PBEsol on HSE06 geometries gives the mean line of the regular O atoms inside the amorphous SiO2 on the channel's lower face in a stack of lanthanum-doped HfO₂/SiO₂ on (001) silicon (remark: one small model of the interface) a standard deviation over atoms of the initial-state O 1s shift of 0.18 eV.

r2SCAN gives the 98 O atoms in amorphous In-Ga-Zn oxide (In:Ga:Zn = 2:2:1) (defect-free, quenched sample 4) (remark: not checked against measurements; a learned potential made the glass) a standard deviation over atoms of the initial-state O 1s shift of 0.34 eV, a lowest initial-state O 1s binding-energy shift (relative to their mean) of -0.80 eV and a highest initial-state O 1s binding-energy shift (relative to their mean) of 0.83 eV.

PBEsol on HSE06 geometries gives the mean line of the regular O atoms inside the amorphous SiO2 in a stack of 4H-SiC/SiO₂ heterostructure formed on the polar faces (model no. 2) (remark: one small model of the interface) a standard deviation over atoms of the initial-state O 1s shift of 0.18 eV.

r2SCAN predicts that the 108 O atoms in a-InGaO (In:Ga = 3:1) (no defects, quench #2) (remark: not checked against measurements; a learned potential made the glass) has a standard deviation over atoms of the initial-state O 1s shift of 0.33 eV, a lowest initial-state O 1s binding-energy shift (relative to their mean) of -0.99 eV and a highest initial-state O 1s binding-energy shift (relative to their mean) of 0.83 eV.

PBEsol on r²SCAN geometries gives the mean line of the regular O atoms 3 to 5.5 Å from the metal in the amorphous HfO2 in a stack of amorphous HfO2 and amorphous SiO2 between TiN(001) electrodes with 1.7 more O per nm² (remark: one small model of the interface) a standard deviation over atoms of the initial-state O 1s shift of 0.29 eV.

r2SCAN gives the 108 O atoms in a-InGaO (In:Ga = 2:1) (no defects, quench #1) (remark: not checked against measurements; a learned potential made the glass) a standard deviation over atoms of the initial-state O 1s shift of 0.33 eV, a lowest initial-state O 1s binding-energy shift (relative to their mean) of -0.84 eV and a highest initial-state O 1s binding-energy shift (relative to their mean) of 1.00 eV.

r2SCAN gives the 90 O atoms in amorphous InGaZnO_x (In/Ga/Zn molar ratio 1/1/2) (no defects, quench #3) (remark: not checked against measurements; a learned potential made the glass) a standard deviation over atoms of the initial-state O 1s shift of 0.37 eV, a lowest initial-state O 1s binding-energy shift (relative to their mean) of -0.82 eV and a highest initial-state O 1s binding-energy shift (relative to their mean) of 0.84 eV.

r2SCAN predicts that the 96 O atoms in amorphous InGaZnO_x (In/Ga/Zn molar ratio 1/3/2) (no defects, quench #3) (remark: not checked against measurements; a learned potential made the glass) has a standard deviation over atoms of the initial-state O 1s shift of 0.34 eV, a lowest initial-state O 1s binding-energy shift (relative to their mean) of -0.83 eV and a highest initial-state O 1s binding-energy shift (relative to their mean) of 0.83 eV.

PBEsol on r²SCAN geometries gives the mean line of the regular O atoms 3 to 5.5 Å from the metal in the amorphous SiO2 in a stack of W(110)/a-SiO₂/W(110) (+1.8 O/nm²) (remark: one small model of the interface; the stack has a lower, rebuilt form) a standard deviation over atoms of the initial-state O 1s shift of 0.15 eV.

PBEsol on r²SCAN geometries predicts that the mean line of the regular O atoms 3 to 5.5 Å from the metal in the amorphous SiO2 in a stack of metal-insulator-metal stack (amorphous SiO₂, TiN(001) electrodes, O excess of 1.7 atoms/nm²) (remark: one small model of the interface) has a standard deviation over atoms of the initial-state O 1s shift of 0.20 eV.

PBEsol on HSE06 geometries gives the mean line of the regular O atoms inside the amorphous Al2O3 in a stack of Al₂O₃/GaN(0001) interface (remark: one small model of the interface; the glass has partly ordered) a standard deviation over atoms of the initial-state O 1s shift of 0.40 eV.

r2SCAN gives the 78 O atoms in amorphous Ga-Zn oxide (Ga:Zn = 1:5) (defect-free, quenched sample 2) (remark: not checked against measurements; a learned potential made the glass) a standard deviation over atoms of the initial-state O 1s shift of 0.38 eV, a lowest initial-state O 1s binding-energy shift (relative to their mean) of -1.06 eV and a highest initial-state O 1s binding-energy shift (relative to their mean) of 0.72 eV.